{"formula": "free pair of neutral boron and technetium atoms", "case": "lowest state identified, atoms colliding head-on, vs. initial relative kinetic energy", "xc": "scalar-relativistic Hartree-Fock", "remark": "not checked against measurements", "distance of closest approach (at 3000 eV) [Å]": 0.2387}
{"formula": "polar orthorhombic (Pca21) ZrO2 with uncompensated vacancies on 6.25% of the O sites", "case": "stress-free, Zr32O60 cell", "xc": "HSE06", "remark": "not checked against measurements", "lattice constant a [Å]": 5.260, "lattice constant b [Å]": 5.061, "lattice constant c [Å]": 5.049}
{"formula": "a single Co adatom on one layer of pseudomorphic W on Ru(0001)", "xc": "transition-state theory on r2SCAN+rVV10", "remark": "not checked against measurements; functionals disagree on its spin; the added element's arrangement is assumed; only a scale, as the barrier is under 3 kT", "rate per path of hopping in the easiest direction (250 °C) [s⁻¹]": 2.2e+11, "rate per path of hopping in the easiest direction (400 °C) [s⁻¹]": 3.9e+11}
{"formula": "Si2Cl6* decomposition to SiCl2SiCl3* + Cl* on the Si termination of C49-TiSi2(021) in the a < c < b cell setting", "xc": "r2SCAN+rVV10//rev-vdW-DF2", "remark": "the same calculation in rev-vdW-DF2 missed its lab check", "activation barrier from the adsorbed reactant [eV]": 0.58, "energy of the transition state relative to the gas-phase reactant [eV]": 0.09}
{"formula": "gas-phase dissociative ionization e⁻ + Ti(MeCp)Cl3 → TiCl3⁺ + MeCp + 2 e⁻", "xc": "ωB97M-V//ωB97X-D3(BJ)", "remark": "not checked against measurements", "thermochemical threshold energy at 0 K [eV]": 12.16}
{"formula": "a-In–Ga–Zn–O with cation ratio In:Ga:Zn = 2:1:2", "case": "In atom (bonded to 6 O; 3.38 Å from the defect) at interstitial H (charge -1; as a hydroxyl; nearest metals Ga at 2.3 Å, In at 2.4 Å, Zn at 2.7 Å, In at 2.7 Å and Zn at 2.8 Å)", "xc": "r2SCAN", "remark": "such values missed their lab check, which had only other elements; a learned potential made the glass; it may ionize in a larger cell; metals trap two of the electrons, and in HSE06 such forms are almost never as stable as charge +1", "quadrupole coupling C_Q of ¹¹⁵In [MHz]": 145, "field-gradient asymmetry η": 0.74}
{"formula": "otherwise adsorbate-free Si(001)-(2×1) capped by one monolayer of Ge", "case": "reaction PH* → P* + H* (decomposition of an adsorbed fragment; the group's H moves to a surface Ge atom that is two bonds from its site) bridging the two atoms of one dimer (Ge and Ge), periodic surface cell, 2.36 nm²", "xc": "transition-state theory on r2SCAN+rVV10", "remark": "this method missed its lab check on barriers", "log10 of the rate constant of crossing the barrier in s⁻¹ (400 °C)": 2.9, "log10 of the rate constant of crossing the barrier in s⁻¹ (600 °C)": 5.2, "log10 of the rate constant of crossing the barrier in s⁻¹ (800 °C)": 6.6, "log10 of the rate constant of crossing the barrier in s⁻¹ (1000 °C)": 7.6}
{"formula": "InGaZnO4 (amorphous, low density, 5.53 g/cm³)", "case": "Ga atom (bonded to 5 O at 1.85 to 2.05 Å), no defects, quench #1", "xc": "r2SCAN", "remark": "such values missed their lab check; a learned potential made the glass", "quadrupole coupling C_Q of ⁷¹Ga [MHz]": -18.6, "field-gradient asymmetry η": 0.65}